Computed values

With r2SCAN+rVV10, we obtain for C10H10N2O8 (space group #2) an electron density of states mass of 7.2 m_e, an effective density of conduction states at 300 K of 4.8e+20 per cm³, a distance to the next conduction band of 0.19 eV, a hole mass of 9.3 m_e, a hole density of states mass of 14 m_e and an effective density of valence states at 300 K of 1.3e+21 per cm³.
With r2SCAN+rVV10, we obtain for Sr2OSe (space group P21/c) an electron density of states mass of 0.38 m_e, an effective density of conduction states at 300 K of 5.8e+18 per cm³, a distance to the next conduction band of 0.42 eV, a hole mass of 1.4 m_e, a hole density of states mass of 4.6 m_e and an effective density of valence states at 300 K of 2.5e+20 per cm³.
With r2SCAN+rVV10, we obtain for Tl3YNp2Te6 (space group C2/m) an electron density of states mass of 1.8 m_e, an effective density of conduction states at 300 K of 6e+19 per cm³, a distance to the next conduction band of its spin of 0.03 eV, a distance to the conduction bottom of the other spin of 0.35 eV, a hole mass of 0.37 m_e and a hole density of states mass of 0.25 m_e.
Calculations on C8H8S4 (space group #14) with r2SCAN+rVV10 yield an electron density of states mass of 2.6 m_e, an effective density of conduction states at 300 K of 1e+20 per cm³, a distance to the next conduction band of 0.08 eV, a hole mass of 11 m_e, a hole density of states mass of 7.9 m_e and an effective density of valence states at 300 K of 5.6e+20 per cm³.
With r²SCAN, we obtain for Au1 Na1 S3 U1 (space group #63) an electron density of states mass of 4.1 m_e, an effective density of conduction states at 300 K of 2.1e+20 per cm³, a distance to the next conduction band of its spin of 0.05 eV, a hole mass of 25 m_e, a hole density of states mass of 14 m_e and an effective density of valence states at 300 K of 1.3e+21 per cm³.
Calculations on Rb4MgF6 (space group R-3c) with r²SCAN yield an electron density of states mass of 0.55 m_e, an effective density of conduction states at 300 K of 1e+19 per cm³, a distance to the next conduction band of 1.29 eV, a hole mass of 21 m_e, a hole density of states mass of 19 m_e and an effective density of valence states at 300 K of 2.1e+21 per cm³.
With r2SCAN+rVV10, we obtain for Bi1 Ga1 H1 K1 (space group #156) an electron density of states mass of 0.042 m_e, an effective density of conduction states at 300 K of 2.2e+17 per cm³, a distance to the next conduction band of 2.95 eV, a hole mass of 0.34 m_e, a hole density of states mass of 0.95 m_e and an effective density of valence states at 300 K of 2.3e+19 per cm³.
Calculations on Li3 O4 Re1 (space group #13) with r²SCAN yield an electron density of states mass of 2.1 m_e, an effective density of conduction states at 300 K of 7.5e+19 per cm³, a distance to the next conduction band of 0.93 eV, a hole mass of 1.1 m_e, a hole density of states mass of 1.4 m_e and an effective density of valence states at 300 K of 4.3e+19 per cm³.